{"compound": "splitting of Al(CH3)Cl* into co-products AlCl* and CH3* on the (321) face of molybdenum", "method": "rev-vdW-DF2", "remark": "this method puts whole depositions too far uphill", "reaction energy for separately adsorbed reactants and products [eV]": -0.80}
{"compound": "bare ruthenium(0001)", "system": "reaction Hf(MeCp)2Me(OMe) → C14H19HfO* + H* (by C-H scission; Hf(MeCp)2Me(OMe) = methoxo(methyl)bis(methylcyclopentadienyl)hafnium) at a full inhibitor layer of 3-hexyne (bound by hexyne → C6H9* + ½ H2; 3.2 per nm²), 1.57 nm² cell", "method": "optB88-vdW//r2SCAN+rVV10", "remark": "not checked against measurements; a product has no bond to the surface, and might desorb", "E(adsorbed products) − E(separated reactants) [eV]": 0.41}
{"compound": "bond-switching model of amorphous SiO2 at normal density", "system": "reaction Si-O + HF → Si-F + H-O of one molecule with one Si-O bond, lowest found in a search over such bonds", "method": "rev-vdW-DF2 on r2SCAN+rVV10 geometries", "remark": "the same calculation in r2SCAN+rVV10 missed its lab check on reaction energies; the glass is a bond-switching model", "energy of reaction from the separated gas molecule and glass, negative when energetically favored [eV]": -1.01}
{"compound": "Rh(c-CCHCHCHCH)(C2H4)2* → Rh(C2H4)2* + c-CCHCHCHCH* on Rh(111)", "method": "rev-vdW-DF2", "remark": "this method puts whole depositions too far uphill", "reaction energy for separately adsorbed reactants and products [eV]": 0.53}